bare Pt(111), surface Pt atom (bonded to 9 Pt, and to Cl of the adsorbate; 0.1 Å above the adsorbate-free surface's top heavy atom) beside reacted ClF3 (split into ClF (on Pt) and 2 × F (on Pt)), coverage 0.94 per nm²; RPBE ΔSCF on r2SCAN+rVV10 geometries (remark: its lab check passed, but had no case like this; other products may be lower); Pt 4f7/2 BE (vs. E_F, one-point calibration to experiment) 71.19 eV; XPS chemical shift of Pt 4f7/2 from the substrate component 0.12 eV